Ag in place of one Ti atom 3.8 Å below the Si/Ti-terminated Ti5Si3(0001) surface; rev-vdW-DF2; vertical position of Ag above the clean surface's outermost atoms -3.75 angstrom; deviation of the silver atom from the regular lattice position 0.10 angstrom; nearest Ag–Si separation 2.62 angstrom; nearest Ag–Ti separation 2.67 angstrom; Bader charge on Ag -0.59 e; maximum displacement of the host atoms 0.09 angstrom